DFT results

| compound | space group | case | method | result |
|---|---|---|---|---|
| Cd3BeS4 | P-43m | +1% biaxial strain in the (001) plane | DFT (r2SCAN) | density 4.420 g/cm³; mean distance to the nearest neighbour 2.304 Å; shortest distance from Cd to its first shell of neighbours 2.541 Å; longest distance from Cd to its first shell of neighbours 2.546 Å; strain normal to the (001) plane -1.324 % |
| MoTiSSe3 | P3m1 | +0.8% biaxial strain in the (0001) plane | HSE06+D3(BJ) | density of states within about 0.2 eV of the Fermi level 0.163 states/eV per atom; energy relative to the unstrained cell 1.805 meV/atom; mean in-plane stress, positive in tension 1.818 GPa |
| Al8CoFeTi2 | I4/mmm | - | DFT (PBEsol) | density 4.169 g/cm³; mean distance to the nearest neighbour 2.600 Å; lattice constant a 4.223 Å; lattice constant c 19.04 Å; mean distance from the Ti site to its 8 nearest neighbours 2.747 Å |
| chalcopyrite InAgSe2 | - | -4.5% uniaxial strain along [110], other dimensions held | hybrid DFT (HSE06) | mean distance to the nearest neighbour 2.585 Å; shortest distance from Se to its first shell of neighbours 2.573 Å; longest distance from Se to its first shell of neighbours 2.627 Å |